Computed values

Hf2VAu in #123; DFT (r2SCAN); resistivity times mean free path, ρλ (along c): 13.19 10⁻¹⁶ Ω m²
Rb3KO2 in P-4m2; DFT (r2SCAN); mean electron effective mass: 0.37 electron masses
Ga2Al2As3Sb in #160; GFN1-xTB (tight binding); volume: 23.9 Å³ per atom
AuPt2 in #164, in the unit cell of IrPt2; LAK; density of states within about 0.2 eV of the Fermi level: 1.161 states/eV per atom; mean Fermi velocity: 4.119 10⁵ m/s